Simulation summary

NiAs-type RhTe, J ⟂ [0001] within the (11-20) surface plane, single crystal, Fuchs-Sondheimer-type diffuse surfaces with p = 0 | r2SCAN + a Boltzmann size-effect model (remark: not checked against measurements; its bulk resistivity comes from a calculation that missed its lab check) | square-wire resistivity at 295 K (5 nm wide): 57.0 μΩ cm | square-wire resistivity at 295 K (10 nm wide): 41.9 μΩ cm | square-wire resistivity at 295 K (20 nm wide): 34.6 μΩ cm
amorphous In-Ga oxide (In:Ga = 1:1), In atom (bonded to 6 O at 2.10 to 2.26 Å), defect-free, quenched sample 1 | r2SCAN with semicore states (remark: such values missed their lab check, which had only other elements; a learned potential made the glass) | quadrupole coupling C_Q of ¹¹⁵In: 243 MHz
ionizing electron–CF3CH2CHF2 collision producing CHF2CH2 + CF3⁺ + 2e in the gas phase, parent molecule: 1,1,1,3,3-pentafluoropropane | CCSD(T)//ωB97X-D3(BJ) | thermochemical threshold energy at 0 K: 13.32 eV
the reaction BCl2* → BCl* + Cl* on Mo(111) | RPBE//rev-vdW-DF2 (remark: not checked against measurements) | reaction energy (each species adsorbed separately): -1.26 eV